Calculated properties

[RPBE ΔSCF on r2SCAN+rVV10 geometries] pristine Rh(111), surface Rh atom (bonded to H and 9 Rh; level with the adsorbate-free surface's top heavy atom; one of 6 alike) beside reacted AsH3 (split into As (on Rh) and 3 × H (on Rh)), coverage = 1.01/nm2 (remark: its lab check passed, but had no case like this; other products may be lower): core-level Rh 3d5/2 binding energy (from the Fermi level, calibrated to one measured line) = 306.83 eV, core-level Rh 3d5/2 binding-energy shift (relative to the substrate's own line) = -0.39 eV